Computed values

According to MACE-MPA-0 (machine-learned potential), the Mn_Ir defect (site 1 of 3) in MgSc6Ir5 (#12) (sublattice concentration 1/10) has a ΔE_sub of 2.05 eV.
At the HSE06 level, the (10-11) surface of Pd6Ga8Al (R-3) (11.7 Å film) shows a theoretical band gap of 0.00 eV.
At the r2SCAN level, the V_Hf⁰ defect in HfZrPd2Cu2Al2 (#115) (supercell size: 32 atoms) shows an average DOS within approximately ±0.4 eV of the Fermi level of 0.457 states/eV per atom.
At the PBEsol level, Pt substituting for Al in Ta2AlC MAX phase (P63/mmc) (1 in 8) shows an average DOS within approximately ±0.4 eV of the Fermi level of 0.360 states/eV per atom.
According to r2SCAN, SrY2Te4 (#63) has an orientationally averaged effective hole mass (harmonic average) of 0.436 m0.
At the PET-OMat-S (machine-learned potential) level, Sb substituting for Te in Cd5S3Te2 (Cm) (1 in 6) shows a ΔE_sub of 1.50 eV.
At the HISS level, the V_Li⁰ defect (site 2 of 3) in Li5CuO4 (#12) (supercell size: 40 atoms) shows a theoretical largest eigenvalue gap in the neighborhood of the Fermi level of 2.208 eV, a total spin magnetic moment of the cell of 1 Bohr magnetons and a maximum local spin moment of 0.290 Bohr magnetons.
At the vdW-DF-C09 level, the Pt_Al⁰ defect (5-fold site) in SrPtAl6 (#123) (32-atom cell, μi = μi(pure element)) (remark: doubtful: it includes the strain energy of another functional's geometry) shows an energy of formation of -2.05 eV.